r2SCAN predicts that Bi at the Σ7 (321)[-111] symmetric tilt grain boundary in fcc Cu (most stable site, one solute atom per 0.96 nm²) has a nearest Cu neighbour distance from the Bi solute of 2.65 Å, an atoms-in-molecules (AIM) charge of the Bi solute atom of 0.22 e and a Voronoi polyhedral volume of the Bi solute atom of 15.4 Å³.